Crystal; Symmetry; System; Theory; Result
Al2CuPtRu2; Cmmm, No. 65; neutral antisite aluminum on the copper sublattice, 24-atom cell; GGA-PBEsol; density of states within about 0.4 eV of the Fermi level 0.692 states/eV per atom
Zr12InAl3; P4/mmm; neutral Al interstitial, 32-atom cell; SOGGA; density of states within about 0.4 eV of the Fermi level 0.903 states/eV per atom
Ag2Ni6RhAl7; I-42m, No. 121; -; GGA-PBEsol; density of states within about 0.4 eV of the Fermi level 0.474 states/eV per atom
Al7Cu2Co5; P4/mmm, No. 123; zinc-on-aluminum substitution (site 1 of 4), 14.3% Zn; HSE06; density of states within about 0.4 eV of the Fermi level 0.207 states/eV per atom
Ba3Rh7B2; C2/m; neutral B vacancy, 36-atom cell; HSE06; density of states within about 0.4 eV of the Fermi level 0.489 states/eV per atom
Rh25Zr2; R-3m, No. 166; far pair; HSE06; density of states within about 0.4 eV of the Fermi level 0.904 states/eV per atom
Au3BaSi; R3, No. 146; neutral vacancy on the gold sublattice, 35-atom cell; SG4; density of states within about 0.4 eV of the Fermi level 0.327 states/eV per atom
Fe2CoPtB2; Fmm2; -; r²SCAN; "density of states within about 0.4 eV of the Fermi level 0.541 states/eV per atom; spin polarisation near the Fermi level -55.40 %; largest spin moment on one atom 2.620 μB"
SnIn4Mg7; P-3m1, No. 164; neutral antisite magnesium on the indium sublattice (site 1 of 2), 48-atom cell; r2SCAN+D3(BJ); density of states within about 0.4 eV of the Fermi level 0.317 states/eV per atom
AlZn2BaGe; I4mm, No. 107; neutral vacancy on the zinc sublattice, 25-atom cell; r2SCAN+SOC; density of states within about 0.4 eV of the Fermi level 0.323 states/eV per atom
SnAu9Ca2; C2/m, No. 12; palladium-on-gold substitution (6-fold site), 1 in 27; r2SCAN+SOC; density of states within about 0.4 eV of the Fermi level 0.354 states/eV per atom
TaNb2N3; P21/m; C substituting for N (next to 2 Nb and 4 Ta), 1 in 12; WC; density of states within about 0.4 eV of the Fermi level 0.259 states/eV per atom